DFT results

Formula & Symmetry & Functional & Density of states at the Fermi energy [per eV per atom] \\
\hline
Ba2CeUSe6 & P21/c, monoclinic & r2SCAN+rVV10 & 0.61 \\
HoAu2Si2 & I4/mmm, tetragonal & DFT (r2SCAN) & 0.23 \\